DFT results

ωB97X-D3(BJ) gives the encounter complex in the gas-phase protolytic reaction of Si(OCH$_{3}$)$_{4}$ with HCOOH yielding Si(OCH$_{3}$)$_{3}$(OCHO) and CH$_{3}$OH (singlet) a H–O separation for the bond created by the reaction of 1.70 Å and a Mayer bond order of the H–O bond formed in the reaction of 0.08. ωB97X-D3(BJ) predicts that the gas-phase reaction Hf(MeCp)2(CH3)2 + HOSiH2OSiH2OH → Hf(OSiH2OSiH2OH)(MeCp)2(CH3) + CH4 (second reactant: a molecular model of a pair of neighbouring silanols; surface modeled: silica) has a H-O distance (shorter reacting bond in the second reactant) of 0.96 Å, a H-O Mayer bond order (shorter reacting bond in the second reactant) of 0.94, a H-O distance (longer reacting bond in the second reactant) of 0.97 Å and a H-O Mayer bond order (longer reacting bond in the second reactant) of 0.93. ωB97X-D3(BJ) predicts that the gas-phase reaction MoCp2 + Si(OOH)(OSiH3)3 → MoH(OOSi(OSiH3)3)Cp2 (second reactant: a molecular model of a hydroperoxide; surface modeled: silica) has a product H-O distance for the bond that was broken of 2.29 Å, a H–O Mayer bond order in the product (broken bond) of 0.00, a Mo-H distance in the product (new bond) of 1.66 Å, a Mo–H Mayer bond order in the product (new bond) of 0.84, a Mo-O distance in the product (new bond) of 2.03 Å and a Mo–O Mayer bond order in the product (new bond) of 0.63. ωB97X-D3(BJ) gives the transition state of the gas-phase reaction CoCp(CO) + Si(OOH)(OSiH3)3 → CoH(OOSi(OSiH3)3)Cp(CO) (triplet path; second reactant: a molecular model of a hydroperoxide; surface modeled: silica) a length of the breaking H–O bond of 1.65 Å, a MBO(H–O) for the breaking bond of 0.12, a r(Co–H) for the bond being formed of 1.46 Å, a Mayer bond order (MBO) of the Co–H bond being formed of 0.68, a r(Co–O) for the bond being formed of 2.07 Å and a Mayer bond order (MBO) of the Co–O bond being formed of 0.48. ωB97X-D3(BJ) predicts that the encounter complex in the gas-phase addition reaction of WOCl$_{4}$ with HCOOH yielding W(HCOO)(OH)Cl$_{4}$ (singlet) has a H–O separation for the bond that undergoes scission in the reaction of 0.99 Å, a Mayer bond order of the reaction's scissile H–O bond of 0.89, a W–O separation for the bond created by the reaction of 2.36 Å, a Mayer bond order of the W–O bond formed in the reaction of 0.26, a H–O separation for the bond created by the reaction of 4.54 Å and a Mayer bond order of the H–O bond formed in the reaction of 0.00.